DFT results

Compound	Symmetry	System	Method	Remark	Result
4H-silicon carbide	P63mc, #186	vacancy-fluorine pair (Vac_Si–F_i), hexagonal Si site, spin moment 1 μB in charge state 0 and 2 μB in charge state -1	r²SCAN	the spin is unsure; may be a broken-symmetry spin state; such values missed their lab check	emission bandwidth at 0 K for electron capture by a center of charge 0 0.32 eV; luminescence band width at 0 K for capture of a hole by the defect with charge -1 0.33 eV
beta-Ga2O3	C2/m	Re on Ga's site, on the Ga site with 6 O neighbours at a mean 2.00 Å, net spin 2 μB at charge +2 and 3 μB at charge +1	HISS	such values missed their lab check	emission bandwidth at 0 K for electron capture by a center of charge +2 0.60 eV
monoclinic HfO2	P21/c	Y on Hf's site next to a vacancy of O, on the O site with 3 Hf neighbours at a mean 2.08 Å, net spin 0 μB at charge -1 and 1 μB at charge -2	r²SCAN	the pair isn't bound at some charges; one charge would lose its carrier to a band; the host also self-traps holes; such values missed their lab check	luminescence band width at 0 K for capture of a hole by the defect with charge -2 0.47 eV
ordered Hf0.5Zr0.5O2	Pc, #7	substitutional nitrogen on the oxygen site (N_O), on the O sublattice with 2 Hf and 1 Zr neighbours, average bond length 2.11 Å, total magnetization 1 μB for q = +2 and 0 μB for q = +1, in a metastable structure at q = +1	DD-r²SCAN	such values missed their lab check	emission bandwidth at 0 K for electron capture by a center of charge +2 0.56 eV
rutile germanium dioxide	-	substitutional molybdenum on the germanium site (Mo_Ge), μ_tot(q = +2) = 0 μB, μ_tot(q = +1) = 1 μB	HSE	such values missed their lab check	emission bandwidth at 0 K for electron capture by a center of charge +2 0.57 eV
beta-silicon nitride	-	boron-carbon pair (B_Si–C_N), at the N site with 3 Si neighbors (average distance 1.73 Å), spin moment 1 μB in the +1 charge state and 0 μB in the 0 charge state	HISS	such values missed their lab check	emission bandwidth at 0 K for electron capture by a center of charge +1 0.49 eV
GaAs (gallium arsenide)	-	carbon-vacancy pair (C_As–Vac_Ga), μ_tot(q = -2) = 2 μB, μ_tot(q = -3) = 1 μB	r²SCAN	the pair isn't bound at some charges; such values missed their lab check	emission bandwidth at 0 K for electron capture by a center of charge -2 0.11 eV; luminescence band width at 0 K for capture of a hole by the defect with charge -3 0.08 eV
rhombohedral LaAlO3	R-3c	Ti on Al's site, net spin 0 μB at charge +1 and 1 μB at charge 0	HISS	such values missed their lab check	emission bandwidth at 0 K for electron capture by a center of charge +1 0.58 eV; luminescence band width at 0 K for capture of a hole by the defect with charge 0 0.58 eV
cubic diamond (carbon)	-	lithium substitutional (Li_C), μ_tot(q = +1) = 2 μB, μ_tot(q = 0) = 3 μB	HISS	the spin is unsure; such values missed their lab check	emission bandwidth at 0 K for electron capture by a center of charge +1 0.30 eV; luminescence band width at 0 K for capture of a hole by the defect with charge 0 0.32 eV
alpha-Al2O3	R-3c	C on O's site next to a vacancy of O, net spin 1 μB at charge +3 and 0 μB at charge +2	DD-r²SCAN	it has rearranged away from the named sites; one charge is never the lowest (negative U); such values missed their lab check	emission bandwidth at 0 K for electron capture by a center of charge +3 0.82 eV; luminescence band width at 0 K for capture of a hole by the defect with charge +2 0.77 eV
hexagonal lanthanum oxide	-	substitutional germanium on the lanthanum site (Ge_La), net magnetization 1 μB (q = 0), 0 μB (q = -1), metastable geometry for q = 0	HISS	one charge is never the lowest (negative U); the host also self-traps holes; such values missed their lab check	luminescence band width at 0 K for capture of a hole by the defect with charge -1 0.53 eV
ZnO (zinc oxide)	-	substitutional phosphorus on the oxygen site (P_O), μ_tot(q = +6) = 1 μB, μ_tot(q = +5) = 0 μB	HISS	it has rearranged away from the named sites; the same atoms are lower as another defect; an unsure charge correction; such values missed their lab check	emission bandwidth at 0 K for electron capture by a center of charge +6 0.34 eV